{"compound": "amorphous phase of In-Ga-Zn-O with 2:1:1 cation stoichiometry", "system": "O atom (bonded to 1 In, 1 Ga and 2 Zn; 3.35 Å from the defect) at an O vacancy holding two H (charge +2; as one H on metal and a hydroxyl; the missing O was bonded to 1 In, 1 Ga and 1 Zn; nearest metals Ga at 1.8 Å, Zn at 2.1 Å, In at 2.1 Å, Ga at 3.0 Å and Zn at 3.6 Å)", "method": "r²SCAN", "remark": "not checked against measurements; a learned potential made the glass; includes a lasting rearrangement of the glass; without the cell's charged background, about 0.2 eV higher per unit of positive charge; with the core hole its sign may differ", "initial-state chemical shift of the O 1s binding energy from its mean in the defect-free film [eV]": -0.28, "change in the atom's initial-state O 1s binding energy on introducing the defect [eV]": 0.06}
{"compound": "Ge-H oxidation of Ge(OH)3-H by HO2⁻(aq)", "system": "explicit solvation by 3 extra waters, 1 molar etchant, oxidation in more than one elementary step", "method": "ωB97M-V/SMD//B3LYP-D4", "remark": "this method missed its lab check; probably too high, as this functional overestimates saddles with a long O-O bond; ωB97M-V's barriers for Ge and SiGe are far above those from measured etch rates", "contribution of the gas-phase electronic energy to Δ‡G at T = 25 °C [kJ/mol]": 124.3, "continuum solvation contribution to ΔG‡ at 25 °C [kJ/mol]": -20.1, "ZPE correction to the activation free energy at 25 °C [kJ/mol]": -10.1, "thermal enthalpy contribution to ΔG‡ at 25 °C [kJ/mol]": -0.2, "entropic contribution (−TΔS‡) to the Gibbs free energy of activation at 25 °C [kJ/mol]": 0.7}
{"compound": "S at the coherent interface of Ir(111) with Ru(0001)", "system": "one solute atom per 0.77 nm², matched at 1:1 surface cells, rotated by 0°, Ru strained by 0.5% and 0.5%", "method": "PBEsol", "remark": "the same calculation in r2SCAN missed its lab check; an idealized interface, with no sites tried inside the Ru; the conductor would break within itself first", "ΔW_sep per solute atom (Rice-Wang), solute on the Ir fracture surface, negative for embrittlement [eV]": -4.56}
{"compound": "CH3CCH3 adsorbed on W(110)", "method": "optB88-vdW//rev-vdW-DF2", "remark": "the same calculation in rev-vdW-DF2 missed its lab check", "formation energy relative to CH4(g) and H2(g) [eV]": 1.66}
{"compound": "amorphous InGaZnO4 bearing 6.9 OH groups per square nanometer", "system": "Cl atom (bonded to Ga of the surface; accepting an H bond from O) of reacted TaCl5 (split into Cl4Ta (on In and O) and Cl (on Ga)), areal coverage of 0.86 per square nanometer", "method": "PBEsol ΔSCF on r2SCAN+rVV10 geometries", "remark": "not checked against measurements; one small patch, and a learned potential made the glass; the surface is metastable, as it has a lower form; other products may be lower", "Cl 2p3/2 CLS w.r.t. site-averaged Ta-bound Cl in TaCl5(g) [eV]": -3.06}
{"compound": "gas-phase reaction Y(NEt2)3 → Y(NEt2)2 + NEt2", "method": "a collision-limit estimate on ωB97M(2)//PBE0-D3(BJ)", "remark": "not checked against measurements", "log10 of the upper-bound first-order rate constant (s⁻¹) in the high-pressure limit at 200 °C": -18.4, "log10 of the upper-bound first-order rate constant (s⁻¹) in the high-pressure limit at 300 °C": -11.5, "log10 of the upper-bound first-order rate constant (s⁻¹) in the high-pressure limit at 400 °C": -6.7}
{"compound": "gaseous Ru(OMe)2", "system": "name: dimethoxoruthenium", "method": "ωB97M-V//ωB97X-D3(BJ)", "remark": "not checked against measurements; a ground state's spin is unsure", "adiabatic ionisation energy [eV]": 7.70}
{"compound": "PH3 on unpassivated, bare Cu(111)", "system": "adsorbed as the whole molecule, 1.14 per square nanometre", "method": "r2SCAN+rVV10", "substrate deformation energy E_def,sub [eV]": 0.04, "ΔE_def of the adsorbate [eV]": 0.04, "interaction energy between the distorted adsorbate and distorted surface [eV]": -1.05, "nonlocal dispersion contribution to the adsorption energy [eV]": -0.22, "change in zero-point energy upon adsorption [eV]": 0.07, "top harmonic vibrational wavenumber of the adsorbate [1/cm]": 2414}
{"compound": "the aqueous equilibrium [Mg(H2O)6]²⁺ + C5H7O2⁻ ⇌ [Mg(C5H7O2)(H2O)4]⁺ + 2 H2O", "system": "ligand, in any protonation state: acetylacetonate", "method": "r2SCAN-D4/SMD//B3LYP-D4 with 12 explicit outer waters", "remark": "the same calculation in ωB97M-V/SMD missed its lab check; the method's mean absolute error on like measurements is 1.9 log units", "log10 of the complex formation constant at 25 °C": 8.8}
{"compound": "the gas-phase dissociative ionization e⁻ + Ga(OH) → Ga + OH⁺ + 2 e⁻", "method": "r2SCAN-D4//ωB97X-D3(BJ)", "remark": "not checked against measurements", "0 K thermochemical threshold energy [eV]": 17.62}
{"compound": "the gas-phase dissociative ionization e⁻ + NHMe → CH2=NH + H⁺ + 2 e⁻", "system": "parent molecule: methylaminyl radical", "method": "PBE0-D3(BJ)//ωB97X-D3(BJ)", "remark": "not checked against measurements", "0 K thermochemical threshold energy [eV]": 15.09}
{"compound": "O vacancy holding two H in amorphous In-Ga-Zn oxide (In:Ga:Zn = 1:3:2)", "system": "mean value over the sites", "method": "HSE06 + transition-state theory with r2SCAN prefactors", "remark": "a learned potential made the glass; not checked against measurements", "log10 of the lowest-barrier hop rate per second, two H on metals → H2, charge 0, 100 °C": -4.4, "log10 of the lowest-barrier hop rate per second, two H on metals → H2, charge 0, 250 °C": 0.8, "log10 of the lowest-barrier hop rate per second, two H on metals → H2, charge 0, 400 °C": 3.7}
{"compound": "the reaction SiI3N(C(CH3)(NCH3))(CH3)* → SiI2N(C(CH3)(NCH3))(CH3)* + I* on Ni-terminated δ-Ni2Si(100) (axes b < a < c)", "method": "optB88-vdW//rev-vdW-DF2", "remark": "not checked against measurements; a lower, chelated state may have been missed", "reaction energy for separately adsorbed reactants and products [eV]": -1.95}
{"compound": "AlN(0001), with three F for every four top Al atoms", "system": "Al atom (in AlCl2; bonded to 2 Cl, and to 2 F of the surface) of reacted AlCl3 (split into AlCl2 (on Al and F) and Cl (on Al)), coverage 1.00 per nm²", "method": "r2SCAN ΔSCF on r2SCAN+rVV10 geometries", "remark": "its lab check passed, but had no case like this; the slab has an unscreened polarization field; the slab's own field lowers the top's lines by roughly 0.55 eV against the substrate's; other products may be lower", "XPS chemical shift of Al 2p3/2 from the substrate component [eV]": 2.53, "Al 2p3/2 initial-state shift vs. the substrate line [eV]": 1.70}
{"compound": "gas-phase reaction GeCl3(StBu) → GeCl3(SH) + Me2C=CH2", "method": "transition-state theory on PBE0-D3(BJ)", "remark": "not checked against measurements", "log10 of the high-pressure-limit unimolecular rate constant k∞ in s⁻¹ at 200 °C": -4.8, "log10 of the high-pressure-limit unimolecular rate constant k∞ in s⁻¹ at 300 °C": -1.5, "log10 of the high-pressure-limit unimolecular rate constant k∞ in s⁻¹ at 400 °C": 0.9}
{"compound": "low quartz (silicon(IV) oxide)", "system": "substitutional chromium on the silicon site, spin state with total moment 1 μB for defect charge +1 and 2 μB for defect charge 0", "method": "HISS", "remark": "this method missed its lab check", "(+1/0) charge transition level above the VBM [eV]": 1.75, "(+1/0) charge transition level below the CBM [eV]": 7.22}